Calculations on the IrAl(110) slab with one Mo atom substituted at the Al site 2.2 Å below its Al/Ir-terminated surface with rev-vdW-DF2 yield a vertical position of Mo above the clean surface's outermost atoms of -2.06 Å, an off-center displacement of Mo of 0.18 Å, a nearest-neighbor Mo–Ir distance of 2.47 Å, a nearest-neighbor Mo–Al distance of 3.00 Å, a net Bader charge of Mo of 1.06 e and a maximum relaxation distance of any host atom of 0.13 Å.

With rev-vdW-DF2, we obtain for Mo in place of one Si atom in the top plane of the Si-terminated CoSi2(111) surface (Mo relaxes off the site) a vertical position of Mo above the clean surface's outermost atoms of -2.08 Å, an off-center displacement of Mo of 2.08 Å, a nearest-neighbor Mo–Si distance of 2.45 Å, a nearest-neighbor Mo–Co distance of 2.62 Å, a net Bader charge of Mo of 0.27 e and a maximum relaxation distance of any host atom of 0.28 Å.